[r2SCAN+rVV10] individual Mn adatom on monolayer graphene: distance to the nearest C atom (at its lowest site) = 2.49 Å, height above the clean surface's outermost atom (at its lowest site) = 2.04 Å, Bader charge (at its lowest site) = 0.65 e, magnitude of its Hirshfeld spin moment (at its lowest site) = 5.49 μB
[RPBE] a single Ru adatom on Co(0001) with a quarter monolayer of C (remark: the adatom is metastable, as it's lower once it enters or rearranges the surface; the added element's arrangement is assumed): distance to the nearest C atom (at its lowest site) = 1.87 Å, height above the clean surface's outermost atom (at its lowest site) = 1.12 Å, Bader charge (at its lowest site) = 0.43 e, magnitude of its Hirshfeld spin moment (at its lowest site) = 0.36 μB
[PBEsol] lone copper atom on rhodium (111) carrying 25% of a monolayer of carbon (remark: the added element's arrangement is assumed): distance to the nearest C atom (at its lowest site) = 1.90 Å, height above the clean surface's outermost atom (at its lowest site) = 0.93 Å, Bader charge (at its lowest site) = 0.41 e, magnitude of its Hirshfeld spin moment (at its lowest site) = 0.00 μB
[r2SCAN+rVV10] single ruthenium adatom on a bare TiC(100) surface: distance to the nearest C atom (at its lowest site) = 2.01 Å, height above the clean surface's outermost atom (at its lowest site) = 1.58 Å, Bader charge (at its lowest site) = 0.15 e, magnitude of its Hirshfeld spin moment (at its lowest site) = 1.34 μB
[r2SCAN+rVV10] single ruthenium adatom on a bare TaC(100) surface: distance to the nearest C atom (at its lowest site) = 1.85 Å, height above the clean surface's outermost atom (at its lowest site) = 1.67 Å, Bader charge (at its lowest site) = -0.41 e, magnitude of its Hirshfeld spin moment (at its lowest site) = 0.00 μB